Computed values

clean (100) surface of TiN, reaction C4H7O* + H2O → butanal + OH* at a full inhibitor layer of butanal (bound by butanal → C4H7O* + ½ H2; 5.6 per nm²), 10 Pa gas pressure, 1.78 nm² cell by transition-state theory on r²SCAN+rVV10 (remark: this method missed its lab check on layers' densities and losses; other bonds change too) → log10 of the back-reaction rate constant in s⁻¹ at 250 °C 6.4, −kB d ln k_des/d(1/T) of the gaseous product at 250 °C 1.22 eV, log10 of the frequency factor for desorption of the gaseous product in s⁻¹ at 250 °C 20.1, decadic logarithm of the rate constant for release of the gaseous product from the surface in s⁻¹ at 250 °C 8.3
bare Ru(0001) surface, reaction Ru(tmm)(CO)3 → Ru(tmm)(CO)2* + CO* (Ru(tmm)(CO)3 = tricarbonyl(trimethylenemethane)ruthenium) at a full inhibitor layer of diethyl disulfide (bound by Et2S2 → 2 C2H5S*; 2.5 per nm²), less one molecule per cell,, 10 Pa gas pressure, 1.57 nm² cell by transition-state theory on r²SCAN+rVV10 (remark: not checked against measurements; from a constrained structure, not a true saddle; the inhibitors move aside, over an unknown barrier; with estimated vibrations) → log10 of the back-reaction rate constant in s⁻¹ at 250 °C 10.1, log10 of the probability of reaction per gas-surface collision at 250 °C 0.0
bare W(110) surface, reaction HfCl4 → HfCl3* + Cl* at a full inhibitor layer of FC6H4NH2 (bound by FC6H4NH2 → C6H5NF* + ½ H2; 2.7 per nm²), less one molecule per cell,, 10 Pa gas pressure, 1.48 nm² cell by transition-state theory on rev-vdW-DF2//r²SCAN+rVV10 (remark: not checked against measurements; from a constrained structure, not a true saddle; with estimated vibrations) → log10 of the back-reaction rate constant in s⁻¹ at 250 °C 12.6, log10 of the probability of reaction per gas-surface collision at 250 °C 0.0
a-Al₂O₃ with a surface OH coverage of 7.2 per nm², reaction O-H* + SiMe2(NMe2)2 → O-SiMe2(NMe2)* + HNMe2 (SiMe2(NMe2)2 = bis(dimethylamino)dimethylsilane), 10 Pa gas pressure, 1.11 nm² cell by transition-state theory on rev-vdW-DF2//r²SCAN+rVV10 (remark: this method missed its lab check on sticking probabilities; one patch of a glass that a learned potential made; the slab has a lower form) → log10 of the back-reaction rate constant in s⁻¹ at 250 °C 4.0
a-HfO₂ with a surface OH coverage of 6.7 per nm², reaction [CH3S]* + HfCl4 → Cl* + [CH3S]HfCl3 at a full inhibitor layer of methanethiol (bound by MeSH + OH* → CH3S* + H2O; 3.3 per nm²), less one molecule per cell,, 10 Pa gas pressure, 1.19 nm² cell by transition-state theory on HSE06-D3(BJ)//r²SCAN+rVV10 (remark: not checked against measurements; from a constrained structure, not a true saddle; in the adsorbed product the ligand only bridges to the surface; one patch of a glass that a learned potential made; the true top may be higher; with estimated vibrations) → log10 of the back-reaction rate constant in s⁻¹ at 250 °C 7.2
bare Mo(110), reaction C6H13S* → C6H13* + S* at a full inhibitor layer of hexanethiol (bound by HexSH → C6H13S* + ½ H2; 5.9 per nm²), 1.54 nm² cell by transition-state theory on r²SCAN+rVV10 (remark: this method missed its lab check on layers' densities and losses; the products may lie far above their lowest places; with estimated vibrations) → log10 of the back-reaction rate constant in s⁻¹ at 250 °C 7.6
bare Cu(111), reaction SiC4H11* → C4H9* + SiH* + H* at a full inhibitor layer of butylsilane (bound by SiH3(nBu) → SiC4H11* + ½ H2; 6.1 per nm²), 1.48 nm² cell by transition-state theory on optB88-vdW//r²SCAN+rVV10 (remark: r2SCAN+rVV10 missed its lab check on layers' densities and losses; a higher saddle may lie on the way; a surface atom is also pulled from its site; other bonds change too; the products may lie far above their lowest places; with estimated vibrations) → log10 of the back-reaction rate constant in s⁻¹ at 250 °C 8.9